{"compound": "decomposition of HI* to H* and I* on the (110) surface of Al₃Ta, Al-terminated and precovered with 6.5 I per nm²", "system": "simulation cell of 1.4 nm² in the surface plane", "method": "r2SCAN+rVV10//rev-vdW-DF2", "remark": "the same calculation in rev-vdW-DF2 missed its lab check on clean surfaces' barriers; the layer has a lower arrangement that the search missed", "forward activation barrier from the adsorbed reactant [eV]": 0.74, "apparent activation barrier, referenced to the gas-phase reactant [eV]": 0.46}
{"compound": "reaction AlH(N(CH3)2)* → Al(N(CH3)2)* + H* on Al/Cu-terminated η2-CuAl(001) (axes b < c < a)", "method": "r2SCAN+rVV10//rev-vdW-DF2", "remark": "the same calculation in rev-vdW-DF2 missed its lab check", "forward activation barrier from the adsorbed reactant [eV]": 0.82}
{"compound": "CCHCHCHCHCC* → CHCHCHC* + CHCC* on the Al/Cu-terminated θ-CuAl₂(101) surface", "method": "optB88-vdW//rev-vdW-DF2", "remark": "the same calculation in rev-vdW-DF2 missed its lab check; the surface itself rearranges; the barrier may be far too high, as the path may not begin at the reactant's lowest pose", "forward activation barrier from the adsorbed reactant [eV]": 1.27}
{"compound": "N₂H₄* → NH₂NH* + H* on Ru(0001) precovered with 2.9 CH₂CHCH₂/nm²", "system": "simulation cell of 1.02 nm² in the surface plane", "method": "rev-vdW-DF2", "remark": "this method missed its lab check on clean surfaces' barriers", "forward activation barrier from the adsorbed reactant [eV]": 0.73, "reverse barrier height, Eb,rev, from products at infinite separation on the surface [eV]": 1.59, "transition-state energy relative to that on the clean surface, both referenced to the gas phase [eV]": 0.47}
{"compound": "loss of one CH₃CH(CH₂)CH₃ ligand from Al(CH₃CH(CH₂)CH₃)3Cl* to form Al(CH₃CH(CH₂)CH₃)2Cl* + CH₃CH(CH₂)CH₃* on the aluminum/ruthenium-terminated RuAl(110) facet", "method": "optB88-vdW//rev-vdW-DF2", "remark": "the same calculation in rev-vdW-DF2 missed its lab check; a lower path, on which other bonds change too, may exist", "forward activation barrier from the adsorbed reactant [eV]": 0.71}
{"compound": "the reaction TaCl5* → TaCl4* + Cl* on Si-terminated TaSi2(10-12) precovered with 11.8 Si per nm²", "system": "1.53 nm² cell", "method": "optB88-vdW//rev-vdW-DF2", "remark": "the same calculation in rev-vdW-DF2 missed its lab check on clean surfaces' barriers; a ligand has nearly left the adsorbed molecule", "forward activation barrier from the adsorbed reactant [eV]": 0.04}
{"compound": "reaction Al(N(CH₃)₂)2(EtCp)* → Al(N(CH₃)₂)2* + (EtCp)* on Al-terminated Ni₂Al₃(101̄1)", "method": "rev-vdW-DF2", "remark": "this method missed its lab check; an adsorbate's ring lies on the surface, and has nearly left its metal", "forward activation barrier from the adsorbed reactant [eV]": 0.52}
{"compound": "SiH₂Cl–H bond-breaking step SiH₃Cl* → SiH₂Cl* + H* on Si-terminated t-WSi₂(112) with 4.0 N(CH₃)₂ nm⁻² preadsorbed", "system": "simulation cell of 1.24 nm² in the surface plane", "method": "RPBE//rev-vdW-DF2", "remark": "the reactant is unbound in this method, so this means little", "forward activation barrier from the adsorbed reactant [eV]": 1.30}
{"compound": "reaction MoO2(acac)2* → MoO2(acac)* + acac* on Mo(110) precovered with 4.6 H per nm²", "system": "1.75 nm² cell, acac: acetylacetonate", "method": "r2SCAN+rVV10//rev-vdW-DF2", "remark": "the same calculation in rev-vdW-DF2 missed its lab check on clean surfaces' barriers; an adsorbed state may be short-lived; the barrier may be too high, as the path starts above the reactants' lowest state; only an estimate, as no saddle converged; further bonds break past the saddle", "forward activation barrier from the adsorbed reactant [eV]": 1.12}
{"compound": "elementary step cyclo[CH(SiI₃)CHCHCHCH]* → cyclo[CH(SiI₂)CHCHCHCH]* + I* on the Co/Si-terminated CoSi₂(110) surface", "method": "optB88-vdW//rev-vdW-DF2", "remark": "the same calculation in rev-vdW-DF2 missed its lab check; DFT didn't follow the whole path", "forward activation barrier from the adsorbed reactant [eV]": 0.46, "apparent activation barrier, referenced to the gas-phase reactant [eV]": -1.25}
{"compound": "reaction Zr(N(CH3)2)2* → Zr(CH3NCH2)(N(CH3)2)* + H* on Al-terminated D023-ZrAl3(110)", "method": "RPBE//rev-vdW-DF2", "remark": "the barrier may be too low, as DFT didn't follow the whole path", "forward activation barrier from the adsorbed reactant [eV]": 0.62}
{"compound": "CH₃I* → CH₃* + I* on the Al-terminated NiAl(100) surface", "method": "r2SCAN+rVV10//rev-vdW-DF2", "remark": "the same calculation in rev-vdW-DF2 missed its lab check", "forward activation barrier from the adsorbed reactant [eV]": 0.28, "apparent activation barrier, referenced to the gas-phase reactant [eV]": -0.47}
{"compound": "cleavage of Si₂H₆* to 2 SiH₃* on Ni/Si-terminated NiSi(111) at 8.6 CO nm⁻² precoverage", "system": "simulation cell of 1.16 nm² in the surface plane", "method": "r2SCAN+rVV10//rev-vdW-DF2", "remark": "the same calculation in rev-vdW-DF2 missed its lab check on clean surfaces' barriers; the surface itself rearranges; the saddle has no imaginary mode on a rigid slab; the layer rearranges into a higher form than its reference, and a lower one may exist; DFT didn't follow the whole path", "forward activation barrier from the adsorbed reactant [eV]": 1.83}
{"compound": "Pt(CH₂CHCH₂)₂* → Pt(CH₂CHCH₂)(CH₂CHCH)* + H* step on PtSi(011) with Si termination, axes b < a < c, and 5.7 Cl per nm² preadsorbed", "system": "simulation cell of 1.58 nm² in the surface plane", "method": "optB88-vdW//rev-vdW-DF2", "remark": "the same calculation in rev-vdW-DF2 missed its lab check on clean surfaces' barriers; the layer rearranges into a higher form than its reference, and a lower one may exist; the barrier may be too low, as DFT didn't follow the whole path", "forward activation barrier from the adsorbed reactant [eV]": 0.94, "apparent activation barrier, referenced to the gas-phase reactant [eV]": 0.18, "transition-state energy relative to that on the clean surface, both referenced to the gas phase [eV]": 3.08}
{"compound": "Ir(CH₂CHCH₂)₃* → Ir(CH₂CHCH₂)₂(CH₂CCH₂)* + H* on Ir(111) precovered with 5.6 CO/nm²", "system": "simulation cell of 1.61 nm² in the surface plane", "method": "optB88-vdW//rev-vdW-DF2", "remark": "the same calculation in rev-vdW-DF2 missed its lab check on clean surfaces' barriers; the barrier may be too low, as DFT didn't follow the whole path", "forward activation barrier from the adsorbed reactant [eV]": 0.67}
{"compound": "CHCH(CH)O(a) → CHCHO(a) + CH(a) on the rhodium (100) surface", "method": "RPBE//rev-vdW-DF2", "forward activation barrier from the adsorbed reactant [eV]": 0.52}
{"compound": "reaction Ni(CH2CHCH2)(Cp)* → Ni(CH2CHCH2)* + (Cp)* on Ni-terminated δ-Ni2Si(100) (axes b < a < c) precovered with 22.9 Ni per nm²", "system": "simulation cell of 1.05 nm² in the surface plane", "method": "r2SCAN+rVV10//rev-vdW-DF2", "remark": "the same calculation in rev-vdW-DF2 missed its lab check on clean surfaces' barriers; may include the slab's own magnetism; an adsorbate's ring lies on the surface, and has nearly left its metal; an adsorbed state may be short-lived; the program warned about an electronic state", "forward activation barrier from the adsorbed reactant [eV]": 0.13}
{"compound": "surface reaction NbF₅* → NbF₄* + F* on silicon-terminated NbSi₂(101̄2) precovered with 6.5 CH₃/nm²", "system": "simulation cell of 1.53 nm² in the surface plane", "method": "optB88-vdW//rev-vdW-DF2", "remark": "the same calculation in rev-vdW-DF2 missed its lab check on clean surfaces' barriers; the surface itself rearranges; an adsorbed state may be short-lived; the layer rearranges into a higher form than its reference, and a lower one may exist; may include a further rebuilding of the surface; only an estimate, as no saddle converged", "forward activation barrier from the adsorbed reactant [eV]": 0.98}
{"compound": "PtO–cyclooctadiene bond scission, PtO(cod)* → PtO* + cod*, on the (111) surface of platinum", "system": "cod: 1,5-cyclooctadiene", "method": "rev-vdW-DF2", "remark": "this method missed its lab check; a much lower path may exist; DFT didn't follow the whole path", "forward activation barrier from the adsorbed reactant [eV]": 1.79}
{"compound": "reaction SiCl4* → SiCl3* + Cl* on Si-terminated tetragonal MoSi2(112) precovered with 3.6 (Cp) per nm²", "system": "simulation cell of 1.65 nm² in the surface plane", "method": "r2SCAN+rVV10//rev-vdW-DF2", "remark": "the same calculation in rev-vdW-DF2 missed its lab check on clean surfaces' barriers; the barrier may be too high, as the path starts above the reactants' lowest state; the layer rearranges into a higher form than its reference, and a lower one may exist; the search may have missed a lower arrangement of the layer; the saddle is mainly another motion than the bond's breaking", "forward activation barrier from the adsorbed reactant [eV]": 2.77, "apparent activation barrier, referenced to the gas-phase reactant [eV]": 2.37}
{"compound": "the reaction Si2Cl6* → SiCl2SiCl3* + Cl* on Si-terminated C54-TiSi2(111) precovered with 5.1 I per nm²", "system": "1.36 nm² cell", "method": "rev-vdW-DF2", "remark": "this method missed its lab check on clean surfaces' barriers; the layer rearranges into a higher form than its reference, and a lower one may exist; only an estimate, as no saddle converged", "forward activation barrier from the adsorbed reactant [eV]": 2.34, "apparent activation barrier, referenced to the gas-phase reactant [eV]": 1.85}
{"compound": "the reaction SiH3Cl* → SiH2Cl* + H* on Si-terminated Mo3Si(110) precovered with 8.9 Cl per nm²", "system": "1.35 nm² cell", "method": "RPBE//rev-vdW-DF2", "remark": "the saddle has no imaginary mode on a rigid slab; the layer rearranges into a higher form than its reference, and a lower one may exist; DFT didn't follow the whole path", "forward activation barrier from the adsorbed reactant [eV]": 2.06, "reverse barrier height, Eb,rev, from products at infinite separation on the surface [eV]": 0.40, "apparent activation barrier, referenced to the gas-phase reactant [eV]": 2.14}
{"compound": "SiI* dissociation into I* and Si* on the Si-terminated HfSi (210) slab, axes labelled so that b < c < a", "method": "r2SCAN+rVV10//rev-vdW-DF2", "remark": "the same calculation in rev-vdW-DF2 missed its lab check", "forward activation barrier from the adsorbed reactant [eV]": 0.08}
{"compound": "the reaction Si3H8* → SiH3SiH2* + SiH3* on Ru/Si-terminated CsCl-type RuSi(110) precovered with 14.4 Si per nm²", "system": "0.97 nm² cell", "method": "rev-vdW-DF2", "remark": "this method missed its lab check on clean surfaces' barriers", "forward activation barrier from the adsorbed reactant [eV]": 1.09, "apparent activation barrier, referenced to the gas-phase reactant [eV]": 0.55}